DFT results

crystal & system & functional & remark & result \\
\hline
Si(100)-2×1:H, with a single H on every dimer atom & reaction Ru(tmm)(CO)3 → Ru(tmm)(CO)2* + CO (Ru(tmm)(CO)3 = tricarbonyl(trimethylenemethane)ruthenium), cell footprint 1.18 nm² & ωB97M-V//r²SCAN+rVV10 & not checked against measurements & reaction energy (from the separated reactants to the adsorbed products) 0.03 eV; reaction energy (from the separated reactants to the separated products) 0.26 eV; desorption energy of the gaseous product 0.23 eV \\
the reaction CH3O* → HCHO* + H* on Ru(10-11) & - & RPBE//rev-vdW-DF2 & not checked against measurements & reaction energy (each species adsorbed separately) -0.10 eV \\
formation of cyclo[CH(Si)CHCHCHCH]* and I* from cyclo[CH(SiI)CHCHCHCH]* on the Si termination of PtSi(011) (lattice constants b < a < c) & - & r²SCAN+rVV10//rev-vdW-DF2 & not checked against measurements & reaction energy (each species adsorbed separately) -0.25 eV \\
the reaction CH2CNC* → CH2C* + CN* on Ir(111) & - & optB88-vdW//rev-vdW-DF2 & not checked against measurements & reaction energy (each species adsorbed separately) -0.49 eV \\
NiAl(110) with 1.1 F per nm² on its terrace & etch step *Al + *F → AlF(g) (the Al is an adatom, and takes F from the terrace), 0.92 nm² cell & r²SCAN+rVV10 & not checked against measurements; another form of the site takes a further ligand with no barrier & reaction energy (to the separated products) 1.20 eV; reaction energy (to the adsorbed products, before desorption) -1.51 eV \\
the reaction MoI2* → MoI* + I* on Si-terminated Mo3Si(110) & - & rev-vdW-DF2 & this method puts whole depositions too far uphill & reaction energy (each species adsorbed separately) 0.47 eV \\
hydroxylated m-ZrO$_2$($\bar{1}$11) with 4.5 bridging OH/nm² & reaction [C2H5O]* + Hf(NMe2)4 → NMe2* + [C2H5O]Hf(NMe2)3 (Hf(NMe2)4 = tetrakis(dimethylamido)hafnium) at a full inhibitor layer of ethanol (bound by EtOH + OH* → C2H5O* + H2O; 4.5 per nm²), less one molecule per cell,, cell footprint 1.33 nm² & r²SCAN+rVV10 & not checked against measurements & reaction energy (from the separated reactants to the separated products) 2.01 eV \\
dissociation of Mo(NH$_2$)F$_6$* into MoF$_6$* and NH$_2$* on Mo/N-terminated β-Mo$_2$N(001) & - & rev-vdW-DF2 & this method puts whole depositions too far uphill & reaction energy (each species adsorbed separately) -0.49 eV \\
clean Si(001)-2×1 & reaction Te (adatom) + Si (top layer) → Te (top layer) + Si (adatom) (an adatom's exchange into the top layer), 2.36 nm² cell & rev-vdW-DF2//r²SCAN+rVV10 & not checked against measurements & reaction energy 0.64 eV \\
fluorinated α-Al2O3(0001), with 15.3 F per nm² & ligand transfer F* + AlCl(CH3)2 → Cl* + AlF(CH3)2, which hands Cl to a top Al atom (originally bonded to 3 O and 3 F; already with 1 Cl in place of as many F), 1.37 nm² cell & HSE06-D3(BJ)//r²SCAN+rVV10 & not checked against measurements; a surface atom is also pulled from its site; the product has a lower form & reaction energy (from the separated reactants to the separated products) 2.10 eV; desorption energy of the gaseous product 1.59 eV \\
elementary step CH$_3$C(O)CHCHCHCH* + * → CH$_3$C(O)CHCHCHC* + H* on Rh(211) & - & RPBE//rev-vdW-DF2 & not checked against measurements & reaction energy (each species adsorbed separately) -0.61 eV \\
β-Si$_3$N$_4$(0001) surface with 6.0 NH$_2$/nm² and 6.0 NH/nm² & reaction Hf-N-H* + WF6 → Hf-N-WF5* + HF (next cycle's ligand exchange; following N-H* + HfCl4 → N-HfCl3* + HCl and then N-HfCl3* + NH3 → N-HfCl2(NH2)* + HCl and then N-HfCl2(NH2)* + NH3 → N-HfCl(NH2)2* + HCl and then N-HfCl(NH2)2* + NH3 → N-Hf(NH2)3* + HCl; the grafted Hf is bonded to one N and two NH2 of the surface), cell cross-section 1.50 nm² parallel to the surface & HSE06-D3(BJ)//r²SCAN+rVV10 & not checked against measurements; other bonds change too & reaction energy (from the separated reactants to the separated products) -1.90 eV; reaction energy (from the separated reactants to the adsorbed products, before desorption) -2.20 eV; desorption energy of the gaseous product 0.30 eV \\